Simulation summary

* W2CuP3 [C2/m]: r²SCAN absorption of a small sphere in water (400 to 700 nm) 12 μm²/μm³, absorption of a small sphere in water (700 to 1350 nm) 5.0 μm²/μm³
* NbFe4Zn [F-43m]: r2SCAN with spin–orbit coupling orbital moments (spins along a, Nb) -0.027 μB, orbital moments (spins along a, Fe) 0.043 μB
* NaIn2AlF6 [Fm-3m]: r²SCAN energy above hull 49 meV/atom, cohesive energy 4.34 eV/atom, density 4.57 g/cm³
* Ca4Ag3 [R-3m]: r²SCAN bulk modulus 31 GPa
* C2H6P2S6 [P2_1/c]: r2SCAN+rVV10 electron density of states mass 1.3 m_e, effective density of conduction states at 300 K 3.7e+19 per cm³, distance to the next conduction band 0.39 eV, hole mass 1.7 m_e, hole density of states mass 4.2 m_e, effective density of valence states at 300 K 2.2e+20 per cm³
* HfSiS [P4/nmm]: r²SCAN states at the Fermi level per eV per atom of its element (Hf 5d) 0.22, states at the Fermi level per eV per atom of its element (Si 3p) 0.054, states at the Fermi level per eV per atom of its element (S 3p) 0.032
* NbVCo2Sn2 [Pm]: r²SCAN mean Bader basin volume (Nb) 15.3 Å³, mean Bader basin volume (V) 11.8 Å³, mean Bader basin volume (Co) 15.6 Å³, mean Bader basin volume (Sn) 20.9 Å³
* Rh2CuB [Cmcm]: r²SCAN interband ε2 (3 eV) 15, interband ε2 (5 eV) 6.7
* PdTcO5 [P1]: r2SCAN+rVV10 electron mass within layers 1.2 m_e, electron density of states mass 6.1 m_e, effective density of conduction states at 300 K 3.8e+20 per cm³, distance to the next conduction band of its spin 0.91 eV, distance to the conduction bottom of the other spin 0.03 eV, hole mass 2.9 m_e
* K2Li2PaTe4 [C2/m]: r2SCAN+rVV10 electron density of states mass 10 m_e, effective density of conduction states at 300 K 8.2e+20 per cm³, distance to the next conduction band of its spin 0.08 eV, hole density of states mass 23 m_e, effective density of valence states at 300 K 2.7e+21 per cm³, distance to the next valence band of its spin 0.96 eV
* Hf3ZrNi2 [Fmm2]: r²SCAN resistivity times mean free path along worst axis 24.8 ×10⁻¹⁶ Ω m²
* SrHfTe3 [C2/m]: HSE calculated band gap 1.32 eV
* V2CrRh [P4/mmm]: r²SCAN quadrupole coupling size (Cr) 7.98 MHz, highest NQR line (Cr) 3.99 MHz, field gradient Vzz (Rh) -3.49 ×10²¹ V/m², field gradient's asymmetry (Rh) 0.00
* ZrTi3Zn [P-1]: r²SCAN volume 17.8 Å³ per atom
* TiTa2Pt [Ama2]: r²SCAN plasma frequency 3.44 eV, rms Fermi velocity 4.06 ×10⁵ m/s, resistivity times mean free path 17.7 ×10⁻¹⁶ Ω m², lowest plasma frequency 3.26 eV, highest plasma frequency 3.57 eV, resistivity times mean free path along best axis 16.5 ×10⁻¹⁶ Ω m²
* Ce3SiN5 [I4/mcm]: r²SCAN calculated whole band gap of the insulating spin 1.18 eV
* Rb3Ce3ZrS8 [R-3m]: r2SCAN+rVV10 shifted to the HSE06 gap refractive index at long wavelengths 2.04, electronic permittivity 4.16, refractive index at 589 nm 2.11, birefringence at long wavelengths 0.140, birefringence at 589 nm 0.175, onset of direct absorption at 1 per μm 2.66 eV
* Pm5SmN6 [C2/m]: r²SCAN nearest neighbours (Pm–N) 2.54 Å, nearest neighbours (Sm–N) 2.54 Å
* MgInMoF6 [P-31c]: r2SCAN+U shifted to the HSE06 gap onset of direct absorption at 1 per μm 4.15 eV, calculated onset above band gap 0.15 eV, onset of direct absorption at 10 per μm 4.73 eV, direct absorption at 589 nm 0.00 per μm, efficiency of an ideal solar cell 0.5 μm thick by direct absorption 0.0 %
* YIrBi [P-62m]: r²SCAN electrons per atom (filled shells, Bi 6p) 3.4, band centre from the Fermi level (filled shells, Bi 6p) -4.00 eV
* Cr3Pd12Ag [P4/mmm]: r²SCAN field gradient Vzz (Ag) 1.02 ×10²¹ V/m², field gradient's asymmetry (Ag) 0.00
* MoMn5 [F-43m]: r²SCAN states at the Fermi level 0.75 per eV per atom
* K2NpBr4Cl2 [C2/m]: r2SCAN+U nearest neighbours (Np–Cl) 2.60 Å, nearest neighbours (Np–Br) 2.77 Å, nearest neighbours (K–Cl) 3.15 Å
* AlTa(PO4)2(SO4) [Cc]: r²SCAN electron mass (along c) 2.4 m_e, electron mass (along b) 3.4 m_e